- AgCu (P4/mmm): EAM (force field) (remark: doubtful: it relaxed to a cell whose proportions differ from the given one's by over 8%) bulk modulus 138 GPa
- Ba<sub>2</sub>Zr<sub>2</sub>O<sub>5</sub> (P4/mmm): LDA bulk modulus 129 GPa
- VZnCd<sub>2</sub>Pb<sub>3</sub> (C2/m): SevenNet-l3i5 (machine-learned potential) (remark: not the ground state) bulk modulus 37 GPa
- RuPt<sub>4</sub>NiGe<sub>4</sub> (Amm2): PBEsol bulk modulus 188 GPa
- Co<sub>3</sub>Ni<sub>2</sub> (P4/mmm): PET-OMat-S (machine-learned potential) bulk modulus 182 GPa
- CsNa<sub>2</sub>AsSe<sub>4</sub> (I-42m), on the lattice of CsNa2SbSe4: PBEsol bulk modulus 15 GPa
- Sn<sub>4</sub>SbAs<sub>2</sub> (Ama2): PET-OMat-S (machine-learned potential) bulk modulus 29 GPa
- CdZn2Te3 (P3m1): PBEsol bulk modulus 46 GPa
- bismuth oxytelluride (I4/mmm): PBEsol bulk modulus 80 GPa
- CuGaClBr<sub>3</sub> (P1): r2SCAN bulk modulus 10 GPa
- CaCoIn (Pnma): r2SCAN (remark: doubtful: a missing or small moment may come from starting with too little spin, or none) bulk modulus 67 GPa
- 9R-ZnS (R3m): WC bulk modulus 71 GPa; vs experiment: ZnS (phase not stated): bulk modulus = 77.6 GPa
- ScMnC<sub>2</sub> (P4/nmm): HSE06 (remark: doubtful) bulk modulus 111 GPa
- Sr2TeBr2 (R-3m): vdW-DF-cx bulk modulus 25 GPa
- lanthanum vanadium trioxide (Imma): PET-OMat-S (machine-learned potential) bulk modulus 168 GPa
- A15 Zr<sub>3</sub>Sn: HSE06 bulk modulus 108 GPa
- CaNiBr<sub>6</sub> (R-3): PBEsol+U bulk modulus 40 GPa
- Rb<sub>2</sub>SiH<sub>5</sub>F (I4mm): r2SCAN bulk modulus 20 GPa
- PbBiAsS<sub>5</sub> (P-1): SevenNet-0 (machine-learned potential) bulk modulus 13 GPa
- Ge4S2SeTe (R3m): PET-OMat-S (machine-learned potential) bulk modulus 34 GPa
- Hf2Co (I4/mcm): HSE06 bulk modulus 140 GPa
- Ni<sub>5</sub>Mn<sub>2</sub>Sb (I4/mmm): r2SCAN bulk modulus 168 GPa
- MnFe<sub>4</sub>Pt<sub>3</sub>Ni<sub>4</sub> (Pmmm): r2SCAN bulk modulus 195 GPa
- Ga<sub>5</sub>N<sub>4</sub>P (I-4m2): MACE-MPA-0 (machine-learned potential) bulk modulus 111 GPa